Simulation summary

r²SCAN gives hexagonal GaScO3 [P63cm] (remark: no self-trapped carrier was found) a self-trapping energy EST for electrons of 0.00 eV.
r²SCAN gives reidite (ZrSiO4) [I41/a] a self-trapping energy EST for electrons of 0.70 eV, a self-trapped electron level depth of 1.58 eV and an EST (electron localised on a metal or metalloid) of 0.70 eV.
r²SCAN+rVV10 gives Hg2CdTe3 [Cc] (remark: no self-trapped carrier was found) a self-trapping energy EST for electrons of 0.00 eV and an EST (electron localised on a metal or metalloid) of 0.00 eV.
r²SCAN gives tetragonal In2ZnGeN4 [I-42m] (remark: no self-trapped carrier was found) a self-trapping energy EST for electrons of 0.00 eV and an EST (electron localised on a metal or metalloid) of 0.00 eV.
r²SCAN predicts that scheelite HfGeO4 has a self-trapping energy EST for electrons of 0.56 eV and a self-trapped electron level depth of 2.04 eV.
r²SCAN gives BaBi2O6 [P-31m] (remark: no self-trapped carrier was found) a self-trapping energy EST for electrons of 0.00 eV.
r²SCAN+rVV10 gives tetragonal GeTe2 [I-42d] (remark: no self-trapped carrier was found) a self-trapping energy EST for electrons of 0.00 eV and an EST (electron localised on a metal or metalloid) of 0.00 eV.
r²SCAN predicts that alpha-Ta2SrO6 (remark: no self-trapped carrier was found) has a self-trapping energy EST for electrons of 0.00 eV.
r²SCAN gives rhombohedral MoMg3O6 [R-3] a self-trapping energy EST for electrons of 0.69 eV, a self-trapped electron level depth of 1.66 eV and an EST (electron localised on a metal or metalloid) of 0.69 eV.
r²SCAN predicts that orthorhombic LiMoO6As [Pna21] has a self-trapping energy EST for electrons of 0.57 eV and a self-trapped electron level depth of 1.34 eV.
r²SCAN gives Sr2CaI6 [P42/mnm] (remark: no self-trapped carrier was found) a self-trapping energy EST for electrons of 0.00 eV and an EST (electron localised on a metal or metalloid) of 0.00 eV.
r²SCAN gives triclinic Ga4Sr3O9 [P-1] (remark: no self-trapped carrier was found) a self-trapping energy EST for electrons of 0.00 eV.
r²SCAN predicts that Ta12MoO33 [C2] (remark: no self-trapped carrier was found) has a self-trapping energy EST for electrons of 0.00 eV.
r²SCAN gives orthorhombic Nb2CaO4 [Pbcm] (remark: no self-trapped carrier was found) a self-trapping energy EST for electrons of 0.00 eV.
r²SCAN predicts that monoclinic Mg3CaSi4O12 [C2] (remark: no self-trapped carrier was found) has a self-trapping energy EST for electrons of 0.00 eV.
r²SCAN predicts that triclinic MoBa2O5 [P1] has a self-trapping energy EST for electrons of 0.96 eV and a self-trapped electron level depth of 2.00 eV.